First-principles data

When In4AlP2Sb3 (Imm2) is calculated with PET-OMat-S (machine-learned potential), the lowest zone-center optical phonon frequency (negative if imaginary) is 34.46 cm⁻¹.
When cesium tetrafluoroantimonate(III) (C2) is calculated with PBEsol, the lowest zone-center optical phonon frequency (negative if imaginary) is 48.38 cm⁻¹.
We ran PBEsol on CoCu2Al3 (P3m1) and found that its lowest zone-center optical phonon frequency (negative if imaginary) is 69.60 cm⁻¹.
When Hf2NiGe2 (C2/m) is calculated with PBEsol, the lowest zone-center optical phonon frequency (negative if imaginary) is 79.18 cm⁻¹.